Computed values

At the r2SCAN+rVV10 shifted to the HSE06 gap level, sodium radium antimonide (Na₄RaSb₂) (R3̄m, no. 166) shows a static refractive index n(0) of 2.87, an optical permittivity ε_opt of 8.26, a refractive index at 589 nm of 4.11, a birefringence Δn at long wavelengths of 0.064, a birefringence (λ = 589 nm) of 0.109 and an energy at which direct absorption first reaches 1 per micrometre of 1.31 eV. At the r2SCAN+rVV10 shifted to the HSE06 gap level, NOBr (P21/c) shows a static refractive index n(0) of 2.46, an optical permittivity ε_opt of 6.07, a refractive index at 589 nm of 3.04, a birefringence Δn at long wavelengths of 0.498, a birefringence (λ = 589 nm) of 0.759 and an energy at which direct absorption first reaches 1 per micrometre of 2.42 eV. According to r2SCAN+rVV10 shifted to the HSE06 gap, rubidium calcium bromide (RbCa₂Br₅) (Immm, no. 71) has a static refractive index n(0) of 1.80, an optical permittivity ε_opt of 3.24, a refractive index at 589 nm of 1.84, a birefringence Δn at long wavelengths of 0.027, a birefringence (λ = 589 nm) of 0.031 and an Abbe number Vd of 33. At the r2SCAN+rVV10 shifted to the HSE06 gap level, potassium lithium thallium chloride (KLiTl₂Cl₈) (I4̄, no. 82) shows a static refractive index n(0) of 1.87, an optical permittivity ε_opt of 3.49, a refractive index at 589 nm of 1.94, a birefringence Δn at long wavelengths of 0.059, a birefringence (λ = 589 nm) of 0.067 and an Abbe number Vd of 15. At the r2SCAN+rVV10 shifted to the HSE06 gap level, potassium copper titanium bromide (KCuTiBr₆) (C2, no. 5) shows a static refractive index n(0) of 2.20, an optical permittivity ε_opt of 4.83, a refractive index at 589 nm of 2.81, a birefringence Δn at long wavelengths of 0.307, a birefringence (λ = 589 nm) of 1.023 and an energy at which direct absorption first reaches 1 per micrometre of 1.87 eV. According to r2SCAN shifted to the HSE06 gap with spin–orbit coupling, the Ra-Sr-Bi compound RaSr₂Bi₂ (P3̄m1, no. 164) has a static refractive index n(0) of 2.95, an optical permittivity ε_opt of 8.72, a refractive index at 589 nm of 3.42, a birefringence Δn at long wavelengths of 0.078, a birefringence (λ = 589 nm) of 0.461 and an energy at which direct absorption first reaches 1 per micrometre of 1.16 eV. At the r2SCAN shifted to the HSE06 gap with spin–orbit coupling level, CsPbPO4 (Pnma) shows a static refractive index n(0) of 1.81, an optical permittivity ε_opt of 3.29, a refractive index at 589 nm of 1.85, a birefringence Δn at long wavelengths of 0.026, a birefringence (λ = 589 nm) of 0.030 and an Abbe number Vd of 31. According to r2SCAN shifted to the HSE06 gap, AgMn(SeO₄)₂ (C2/m, no. 12) has a static refractive index n(0) of 2.02, an optical permittivity ε_opt of 4.08, a refractive index at 589 nm of 2.45, a birefringence Δn at long wavelengths of 0.133, a birefringence (λ = 589 nm) of 0.301 and an energy at which direct absorption first reaches 1 per micrometre of 2.09 eV. At the r2SCAN+rVV10 shifted to the HSE06 gap level, C₁₂H₁₂FeO₆ (P2₁/c, no. 14) shows a static refractive index n(0) of 2.76, an optical permittivity ε_opt of 7.63, a birefringence Δn at long wavelengths of 2.229, a birefringence (λ = 589 nm) of 1.612, an energy at which direct absorption first reaches 1 per micrometre of 1.28 eV and a calculated absorption onset relative to the band gap of 0.04 eV. According to r2SCAN+rVV10 shifted to the HSE06 gap, RaAg₂GeSe₄ (I222, no. 23) has a static refractive index n(0) of 2.59, an optical permittivity ε_opt of 6.69, a refractive index at 589 nm of 2.83, a birefringence Δn at long wavelengths of 0.160, a birefringence (λ = 589 nm) of 0.213 and an energy at which direct absorption first reaches 1 per micrometre of 2.42 eV. According to r2SCAN shifted to the HSE06 gap, AgAl3As2Se2 (P-4m2) has a static refractive index n(0) of 2.62, an optical permittivity ε_opt of 6.86, a refractive index at 589 nm of 2.88, a birefringence Δn at long wavelengths of 0.043, a birefringence (λ = 589 nm) of 0.023 and an energy at which direct absorption first reaches 1 per micrometre of 2.16 eV. At the r2SCAN+U shifted to the HSE06 gap level, cobalt tantalum oxide (Co₂Ta₂O₇) (C2/m, no. 12) shows a static refractive index n(0) of 1.97, an optical permittivity ε_opt of 3.86, a refractive index at 589 nm of 2.01, a birefringence Δn at long wavelengths of 0.052, a birefringence (λ = 589 nm) of 0.054 and an Abbe number Vd of 33. According to r2SCAN shifted to the HSE06 gap, Rb₂RhCl₂F₄ (I4/mmm, no. 139) has a static refractive index n(0) of 1.71, an optical permittivity ε_opt of 2.92, a refractive index at 589 nm of 1.76, a birefringence Δn at long wavelengths of 0.171, a birefringence (λ = 589 nm) of 0.190 and an energy at which direct absorption first reaches 1 per micrometre of 2.28 eV. At the r2SCAN shifted to the HSE06 gap level, Cs2TeF7 (C2/c) shows a static refractive index n(0) of 1.60, an optical permittivity ε_opt of 2.55, a refractive index at 589 nm of 1.54, a birefringence Δn at long wavelengths of 0.018, a birefringence (λ = 589 nm) of 0.091 and an energy at which direct absorption first reaches 1 per micrometre of 1.70 eV. According to r2SCAN shifted to the HSE06 gap, potassium lanthanum cadmium oxide (KLaCdO₃) (P2₁/m, no. 11) has a static refractive index n(0) of 1.98, an optical permittivity ε_opt of 3.94, a refractive index at 589 nm of 2.03, a birefringence Δn at long wavelengths of 0.065, a birefringence (λ = 589 nm) of 0.073 and an Abbe number Vd of 27. At the r2SCAN+rVV10 shifted to the HSE06 gap level, (H3O)Ga(H5O2)F5·2H2O (Pc) shows a static refractive index n(0) of 1.41, an optical permittivity ε_opt of 2.00, a refractive index at 589 nm of 1.42, a birefringence Δn at long wavelengths of 0.026, a birefringence (λ = 589 nm) of 0.026 and an Abbe number Vd of 100. At the r2SCAN shifted to the HSE06 gap level, CaSiP2 (I-42d) shows a static refractive index n(0) of 2.91, an optical permittivity ε_opt of 8.47, a refractive index at 589 nm of 3.22, a birefringence Δn at long wavelengths of 0.175, a birefringence (λ = 589 nm) of 0.183 and an energy at which direct absorption first reaches 1 per micrometre of 2.81 eV. According to r2SCAN shifted to the HSE06 gap, samarium manganese aluminum sulfide (Sm₃MnAlS₇) (P6₃, no. 173) has a static refractive index n(0) of 2.48, an optical permittivity ε_opt of 6.13, a refractive index at 589 nm of 2.61, a birefringence Δn at long wavelengths of 0.026, a birefringence (λ = 589 nm) of 0.051 and an Abbe number Vd of 13. According to r2SCAN shifted to the HSE06 gap, Cu3MoO3F3 (R3) has a static refractive index n(0) of 2.73, an optical permittivity ε_opt of 7.46, a refractive index at 589 nm of 4.06, a birefringence Δn at long wavelengths of 0.610, a birefringence (λ = 589 nm) of 1.174 and an energy at which direct absorption first reaches 1 per micrometre of 1.92 eV. At the r2SCAN+rVV10 shifted to the HSE06 gap level, Cs2MgPu2Se6 (C2/m) shows a static refractive index n(0) of 2.47, an optical permittivity ε_opt of 6.08, a refractive index at 589 nm of 2.61, a birefringence Δn at long wavelengths of 0.456, a birefringence (λ = 589 nm) of 0.457 and an energy at which direct absorption first reaches 1 per micrometre of 1.50 eV. According to r2SCAN shifted to the HSE06 gap, α-Gd₂S₃ has a static refractive index n(0) of 2.69, an optical permittivity ε_opt of 7.21, a refractive index at 589 nm of 2.94, a birefringence Δn at long wavelengths of 0.038, a birefringence (λ = 589 nm) of 0.036 and an energy at which direct absorption first reaches 1 per micrometre of 2.01 eV. According to r2SCAN+U shifted to the HSE06 gap, calcium cobalt iridium oxide (Ca₂CoIrO₆) (P2₁/c, no. 14) has a static refractive index n(0) of 2.86, an optical permittivity ε_opt of 8.16, a refractive index at 589 nm of 2.48, a birefringence Δn at long wavelengths of 0.158, a birefringence (λ = 589 nm) of 0.159 and an energy at which direct absorption first reaches 1 per micrometre of 1.53 eV. According to r2SCAN shifted to the HSE06 gap with spin–orbit coupling, Ca2PbSi3O9 (P-1) has a static refractive index n(0) of 1.77, an optical permittivity ε_opt of 3.14, a refractive index at 589 nm of 1.80, a birefringence Δn at long wavelengths of 0.028, a birefringence (λ = 589 nm) of 0.030 and an Abbe number Vd of 41. At the r2SCAN+U+rVV10 shifted to the HSE06 gap level, Cs2NiGeBr6 (Fm-3m) shows a static refractive index n(0) of 2.24, an optical permittivity ε_opt of 5.00, a refractive index at 589 nm of 2.56, an energy at which direct absorption first reaches 1 per micrometre of 2.38 eV, a calculated absorption onset relative to the band gap of 0.18 eV and an energy at which direct absorption first reaches 10 per micrometre of 2.49 eV. According to r2SCAN+rVV10 shifted to the HSE06 gap, C8H12Li2N2O13 (P21/m) has a static refractive index n(0) of 1.67, an optical permittivity ε_opt of 2.80, a refractive index at 589 nm of 1.71, a birefringence Δn at long wavelengths of 0.329, a birefringence (λ = 589 nm) of 0.356 and an Abbe number Vd of 27. According to r2SCAN+rVV10 shifted to the HSE06 gap, C₁₈H₂₆N₄O₁₂Zn (P1̄, no. 2) has a static refractive index n(0) of 1.69, an optical permittivity ε_opt of 2.85, a refractive index at 589 nm of 1.72, a birefringence Δn at long wavelengths of 0.202, a birefringence (λ = 589 nm) of 0.221 and an Abbe number Vd of 34. At the r2SCAN+rVV10 shifted to the HSE06 gap level, sodium thallium tin fluoride (NaTlSn₂F₆) (R3, no. 146) shows a static refractive index n(0) of 1.75, an optical permittivity ε_opt of 3.05, a refractive index at 589 nm of 1.80, a birefringence Δn at long wavelengths of 0.006, a birefringence (λ = 589 nm) of 0.009 and an Abbe number Vd of 20. At the r2SCAN+rVV10 shifted to the HSE06 gap level, NH₄Li(NH₃)₄PNH₂S₃·NH₃ (P1̄, no. 2) shows a static refractive index n(0) of 1.74, an optical permittivity ε_opt of 3.02, a refractive index at 589 nm of 1.77, a birefringence Δn at long wavelengths of 0.083, a birefringence (λ = 589 nm) of 0.095 and an Abbe number Vd of 32. According to r2SCAN shifted to the HSE06 gap, Zr₂O(AsO₄)₂ (Cmce, no. 64) has a static refractive index n(0) of 1.81, an optical permittivity ε_opt of 3.27, a refractive index at 589 nm of 1.84, a birefringence Δn at long wavelengths of 0.149, a birefringence (λ = 589 nm) of 0.162 and an Abbe number Vd of 42. According to r2SCAN shifted to the HSE06 gap, AcPuO5 (Immm) has a static refractive index n(0) of 2.14, an optical permittivity ε_opt of 4.60, a refractive index at 589 nm of 2.26, a birefringence Δn at long wavelengths of 0.060, a birefringence (λ = 589 nm) of 0.143 and an Abbe number Vd of 11. At the r2SCAN shifted to the HSE06 gap level, cesium calcium zinc fluoride (Cs₂CaZnF₆) (P3̄m1, no. 164) shows a static refractive index n(0) of 1.46, an optical permittivity ε_opt of 2.12, a refractive index at 589 nm of 1.46, a birefringence Δn at long wavelengths of 0.018, a birefringence (λ = 589 nm) of 0.019 and an Abbe number Vd of 88. At the r2SCAN+rVV10 shifted to the HSE06 gap level, Cs₂SiTeS₂ (C2/m, no. 12) shows a static refractive index n(0) of 1.98, an optical permittivity ε_opt of 3.93, a refractive index at 589 nm of 2.06, a birefringence Δn at long wavelengths of 0.175, a birefringence (λ = 589 nm) of 0.225 and an Abbe number Vd of 17.